DFT results

## Cu₃AuTe₂ (I4₁32, no. 214)
r2SCAN+rVV10 results
mean atomic volume: 19.1 Å³ per atom

## tetragonal SrCu$_{2}$SiS$_{4}$ (I-42m, tetragonal)
HSE06+D3 results
mean atomic volume: 18.9 Å³ per atom

## CsNaTeOF6 (Cmc21)
r2SCAN meta-GGA results
mean atomic volume: 16.7 Å³ per atom

## hexagonal Ti$_{2}$Sn$_{3}$TaSe$_{3}$S$_{3}$ (P6$_{3}$, hexagonal)
r2SCAN+rVV10 results
mean atomic volume: 22.3 Å³ per atom